Computed values

Al6Ge4La2Pt (R-3m) | DFT (r2SCAN) | magnetic moment per atom: 0.0 μB/atom
TiZn2Zr (Fm-3m) | DFT (r2SCAN) | magnetic moment per atom: 0.0 μB/atom
ScCrO3 (Pnma) | DFT (r2SCAN) | magnetic moment per atom: 0.0 μB/atom
C12H5N18 (P-1) | r2SCAN+rVV10 (remark: the magnetic order is undecided) | magnetic moment per atom: 0.0 μB/atom
GaSbTi6 (Amm2) | DFT (r2SCAN) | magnetic moment per atom: 0.0 μB/atom
B-tantalum pentoxide (C2/c) | DFT (r2SCAN) | magnetic moment per atom: 0.0 μB/atom
Co2Fe2Ge (R-3m) | DFT (r2SCAN) | magnetic moment per atom: 1.7 μB/atom
AlCuTe4Zn2 (I-42m) | r2SCAN+rVV10 | magnetic moment per atom: 0.0 μB/atom